When ordered Ga0.25Al0.75 (space group C2/m, no. 12) is calculated with r²SCAN, the density ρ is 3.869 g/cm³, the average nearest-neighbor distance is 2.807 Å, the unit cell dimension b is 2.896 Å, the lattice constant c is 4.815 Å, the lattice angle β of the conventional cell is 100.9 degrees and the average Ga-site bond length (12 nearest neighbors) is 2.841 Å.

When TaW2Ru (space group C2/m, no. 12) is calculated with r²SCAN, the density ρ is 17.09 g/cm³, the average nearest-neighbor distance is 2.702 Å, the lattice parameter along the a axis is 5.404 Å, the unit cell dimension b is 8.938 Å, the lattice constant c is 2.773 Å and the lattice angle β of the conventional cell is 109.5 degrees.

When Sc8Si5C (space group I-4) is calculated with r²SCAN, the density ρ is 3.257 g/cm³, the average nearest-neighbor distance is 2.548 Å, the lattice parameter along the a axis is 7.954 Å, the lattice constant c is 8.253 Å, the average bond length from C to its 4 closest atoms is 2.361 Å and the average bond length from Si to its 4 closest atoms is 2.684 Å.

We ran r²SCAN on TiV2Mn3 (space group P4/mmm, no. 123) (remark: doubtful) and found that its density ρ is 6.472 g/cm³, its average nearest-neighbor distance is 2.567 Å, its lattice parameter along the a axis is 2.971 Å, its lattice constant c is 9.141 Å and its average V-site bond length (8 nearest neighbors) is 2.564 Å.

When WCu4Al (space group Cmmm) is calculated with r²SCAN, the density ρ is 10.12 g/cm³, the average nearest-neighbor distance is 2.548 Å, the lattice parameter along the a axis is 3.733 Å, the lattice constant c is 3.758 Å and the average W-site bond length (10 nearest neighbors) is 2.648 Å.

We ran HSE on BiVO4 (space group C2/m) and found that its density ρ is 5.442 g/cm³, its average nearest-neighbor distance is 1.771 Å, its lattice parameter along the a axis is 10.78 Å, its unit cell dimension b is 10.13 Å, its lattice constant c is 7.352 Å and its lattice angle β of the conventional cell is 99.80 degrees. Experimentally, BiVO4 (pucherite, Pbcn) has a density of 6.57 g/cm³ (calculated from X-ray cell).

When Y2Rh4GaB3C2 (space group Amm2, no. 38) is calculated with r²SCAN, the density ρ is 7.402 g/cm³, the average nearest-neighbor distance is 1.936 Å, the lattice parameter along the a axis is 5.493 Å, the unit cell dimension b is 5.420 Å, the lattice constant c is 10.79 Å and the average nearest-neighbor distance for boron atoms is 1.498 Å.

We ran r²SCAN on PdAu2Zn (space group I-4m2) and found that its density ρ is 14.80 g/cm³, its average nearest-neighbor distance is 2.811 Å, its lattice parameter along the a axis is 4.019 Å, its lattice constant c is 7.860 Å and its average Pd-site bond length (12 nearest neighbors) is 2.821 Å.

We ran r²SCAN on MgGePN (space group I2_12_12_1, no. 24) and found that its density ρ is 3.659 g/cm³, its average nearest-neighbor distance is 2.086 Å, its lattice parameter along the a axis is 5.186 Å, its unit cell dimension b is 5.302 Å, its lattice constant c is 9.369 Å and its average bond length from P to its 4 closest atoms is 2.362 Å.

When ordered Sn1.5Si1.5C (space group P3m1, no. 156) is calculated with r²SCAN, the density ρ is 5.218 g/cm³, the average nearest-neighbor distance is 2.147 Å, the lattice parameter along the a axis is 3.115 Å, the lattice constant c is 17.59 Å and the average C-site bond length (4 nearest neighbors) is 1.939 Å.

We ran r²SCAN on Zn6SSeTe4 (space group P3m1, no. 156) and found that its density ρ is 5.383 g/cm³, its average nearest-neighbor distance is 2.530 Å, its lattice parameter along the a axis is 4.187 Å, its lattice constant c is 20.60 Å and its average Zn-site bond length (4 nearest neighbors) is 2.570 Å.

We ran r²SCAN on Cu2SnSSe2 (space group Cmc2_1, no. 36) and found that its density ρ is 5.442 g/cm³, its average nearest-neighbor distance is 2.363 Å, its lattice parameter along the a axis is 11.88 Å, its unit cell dimension b is 6.839 Å, its lattice constant c is 6.547 Å and its average Cu-site bond length (4 nearest neighbors) is 2.386 Å.

We ran r²SCAN on InTaO4 (space group Cmmm, no. 65) and found that its density ρ is 8.059 g/cm³, its average nearest-neighbor distance is 2.004 Å, its lattice parameter along the a axis is 6.754 Å, its unit cell dimension b is 6.981 Å, its lattice constant c is 3.144 Å and its average In-site bond length (6 nearest neighbors) is 2.154 Å.

We ran r²SCAN on CaLu2O4 (space group Cmcm, no. 63) and found that its density ρ is 8.084 g/cm³, its average nearest-neighbor distance is 2.206 Å, its lattice parameter along the a axis is 3.232 Å, its unit cell dimension b is 10.74 Å, its lattice constant c is 10.74 Å and its average Lu-site bond length (6 nearest neighbors) is 2.238 Å. As measured, CaLu2O4 (CaFe2O4 type, Pnma) has a density of 8.09 g/cm³ (single crystal, X-ray diffraction).

When Ta2VGeSi5 (space group C2, no. 5) is calculated with r²SCAN, the density ρ is 8.181 g/cm³, the average nearest-neighbor distance is 2.543 Å, the lattice parameter along the a axis is 4.711 Å, the unit cell dimension b is 8.274 Å, the lattice constant c is 6.519 Å and the lattice angle β of the conventional cell is 90.12 degrees.

We ran r²SCAN on PbCd2Se3 (space group Imm2) and found that its density ρ is 5.759 g/cm³, its average nearest-neighbor distance is 2.698 Å, its lattice parameter along the a axis is 4.398 Å, its unit cell dimension b is 13.84 Å, its lattice constant c is 6.337 Å and its d_avg (Se site to first-shell neighbours) is 2.713 Å.

We ran r²SCAN on In4NAs2P (space group R3m, no. 160) and found that its density ρ is 5.570 g/cm³, its average nearest-neighbor distance is 2.438 Å, its lattice parameter along the a axis is 4.090 Å, its lattice constant c is 40.38 Å and its average P-site bond length (4 nearest neighbors) is 2.534 Å.

We ran r²SCAN+D3(BJ) on WVMo2S8 (space group P-6m2, no. 187) and found that its density ρ is 5.314 g/cm³, its average nearest-neighbor distance is 2.389 Å, its lattice parameter along the a axis is 3.169 Å, its lattice constant c is 24.55 Å and its average V-site bond length (6 nearest neighbors) is 2.352 Å.

We ran r²SCAN on Ga2Al2N3As (space group Cmm2, no. 35) and found that its density ρ is 4.804 g/cm³, its average nearest-neighbor distance is 2.011 Å, its lattice parameter along the a axis is 6.674 Å, its unit cell dimension b is 6.792 Å, its lattice constant c is 4.733 Å and its average As-site bond length (4 nearest neighbors) is 2.264 Å.

We ran r²SCAN on Th4N4BrF3 (space group I4mm, no. 107) and found that its density ρ is 8.703 g/cm³, its average nearest-neighbor distance is 2.406 Å, its lattice parameter along the a axis is 5.825 Å, its lattice constant c is 12.61 Å and its average F-site bond length (18 nearest neighbors) is 3.434 Å.

We ran r²SCAN on Hf4InC2Se (space group P-6m2, no. 187) and found that its density ρ is 11.55 g/cm³, its average nearest-neighbor distance is 2.451 Å, its lattice parameter along the a axis is 3.373 Å, its lattice constant c is 13.59 Å and its average In-site bond length (6 nearest neighbors) is 3.136 Å.

We ran r²SCAN on Cd3Hg3S4Te2 (space group P3m1, no. 156) and found that its density ρ is 6.377 g/cm³, its average nearest-neighbor distance is 2.603 Å, its lattice parameter along the a axis is 4.321 Å, its lattice constant c is 21.30 Å and its average Hg-site bond length (4 nearest neighbors) is 2.680 Å.

When YP2 (space group P6/mmm, no. 191) is calculated with GGA-PBEsol, the density ρ is 4.613 g/cm³, the average nearest-neighbor distance is 2.591 Å, the lattice parameter along the a axis is 4.125 Å, the lattice constant c is 3.685 Å and the average P-site bond length (3 nearest neighbors) is 2.382 Å.

When HgZnSeS (space group Cc, no. 9) is calculated with HSE, the density ρ is 6.433 g/cm³, the average nearest-neighbor distance is 2.438 Å, the lattice parameter along the a axis is 8.231 Å, the unit cell dimension b is 8.229 Å, the lattice constant c is 7.040 Å and the lattice angle β of the conventional cell is 125.3 degrees.

We ran r²SCAN on CsNaSeF6 (space group P312) and found that its density ρ is 3.182 g/cm³, its average nearest-neighbor distance is 2.105 Å, its lattice parameter along the a axis is 5.765 Å, its lattice constant c is 6.326 Å and its average Na-site bond length (6 nearest neighbors) is 2.301 Å.

We ran r²SCAN on TaO (space group R-3m, no. 166) and found that its density ρ is 14.89 g/cm³, its average nearest-neighbor distance is 2.286 Å, its lattice parameter along the a axis is 2.802 Å, its lattice constant c is 9.690 Å and its average Ta-site bond length (6 nearest neighbors) is 2.286 Å.

When ScAl3N4 (space group Amm2) is calculated with HSE, the density ρ is 3.210 g/cm³, the average nearest-neighbor distance is 1.896 Å, the lattice parameter along the a axis is 3.188 Å, the unit cell dimension b is 7.568 Å, the lattice constant c is 7.800 Å and the average bond length from Al to its 4 closest atoms is 1.908 Å.

We ran r²SCAN on YPt2NiB (space group P4/mmm, no. 123) and found that its density ρ is 12.17 g/cm³, its average nearest-neighbor distance is 2.257 Å, its lattice parameter along the a axis is 4.314 Å, its lattice constant c is 4.022 Å and its average Pt-site bond length (2 nearest neighbors) is 2.157 Å.

When ordered Hg0.25Mg0.75Te (space group P-43m, no. 215) is calculated with r²SCAN, the density ρ is 4.758 g/cm³, the average nearest-neighbor distance is 2.804 Å, the lattice parameter along the a axis is 6.492 Å and the average bond length from Te to its 4 closest atoms is 2.811 Å.

When Cu3Pt (space group Pm-3m) is calculated with r²SCAN, the density ρ is 12.80 g/cm³, the average nearest-neighbor distance is 2.605 Å, the lattice parameter along the a axis is 3.685 Å and the average Pt-site bond length (12 nearest neighbors) is 2.605 Å. Experimentally, it has a = 3.68 Å (cP4).

When In4GaBSb6 (space group C222) is calculated with r²SCAN, the density ρ is 5.695 g/cm³, the average nearest-neighbor distance is 2.616 Å, the lattice parameter along the a axis is 6.239 Å, the unit cell dimension b is 19.01 Å, the lattice constant c is 6.247 Å and the d_avg (Sb site to first-shell neighbours) is 2.657 Å.

We ran r²SCAN on HfPd3Zn2 (space group P4/mmm) and found that its density ρ is 11.20 g/cm³, its average nearest-neighbor distance is 2.704 Å and its average bond length from Hf to its 12 closest atoms is 2.891 Å.